Task: estimate the RPBE result for SnSiO$_{4}$ (Cmmm) (remark: without LO-TO splitting).
Answer: highest phonon wavenumber at q = 0 (without LO–TO splitting) 783 1/cm

Task: estimate the DFT-PBEsol result for K3BaSe2Br (P4/mmm) (remark: without LO-TO splitting).
Answer: highest phonon wavenumber at q = 0 (without LO–TO splitting) 140 1/cm